Within DFT-r2SCAN, MgZr₃O in Cmcm is found to have a ρ_calc of 5.63 g/cm³, an energy relative to the most stable decomposition products of 85 meV per atom, an E_coh per atom of 5.46 eV atom⁻¹ and an electronic density of states at the Fermi level N(EF) of 0.56 per eV per atom.
Within DD-r2SCANH with spin-orbit coupling, CsLuCdTe₃ in Cmcm is found to have a DD-r²SCANH Eg(min. direct) − Eg(fundamental) of 0.08 eV.
the RbHgAs (112̄4) surface in P6₃/mmc was studied in r2SCAN+rVV10, where its surface energy σ equals 0.4 J m⁻².
CuNiSe₂ in P3m1 was studied in DFT-r2SCAN (remark: the magnetic order is undecided), where its maximum atomic magnetic moment μ_max equals 1.05 μ_B, its magnetization equals 0.00 T, its unsigned degree of spin polarisation at EF equals 0.00 % and its FM stabilisation energy against the most favourable competing order equals -5 meV per magnetic atom.
Within DFT-r2SCAN, Y₃RuCu₂ in P4/mmm is found to have a calculated energy band gap of 0.0 eV.
The (210) surface of CaRhIn in Pnma was studied in r2SCAN+rVV10, where its surface energy σ equals 1.1 J m⁻².
Within DFT-r2SCAN, Hf₂TcAl in P4/mmm is found to have an incompressibility of 154 GPa.
Ag4P2S7 in C2/c was studied in DFT-HSE06, where its calculated minimum direct band gap equals 2.93 eV.
Within r2SCAN+rVV10, In₁₆BAs₁₅ in I4̄3m is found to have a shear modulus G of 23 GPa and an elastic modulus (E) of 62 GPa.
Within DFT-r2SCAN, Mo₂Fe₃Si in P6₃/mmc is found to have a formation energy of -0.2 eV atom⁻¹.
Ti₅Mn₄In in P4/mmm was studied in DFT-r2SCAN, where its formation energy equals -0.2 eV atom⁻¹.
the Sc₂MgGe₂ (211) surface in P4/mbm was studied in DFT-r2SCAN, where its surface energy σ equals 1.3 J m⁻².
The (011) surface of Hf2ZrGaN in Cmcm was studied in DFT-r2SCAN, where its work function equals 3.7 eV.
Within DFT-HSE06, CuCd₂GaTe₄ in I4̄2m is found to have a formation energy of -0.5 eV atom⁻¹.
AgAlSnTe₄ in I4̄ was studied in r2SCAN+rVV10, where its ρ_calc equals 5.47 g/cm³, its energy relative to the most stable decomposition products equals 9 meV per atom and its E_coh per atom equals 3.19 eV atom⁻¹.
D022 VPd₃ in I4/mmm was studied in DFT-r2SCAN, where its ΔE for the lowest-energy site swap of two unlike atoms equals 0.50 eV.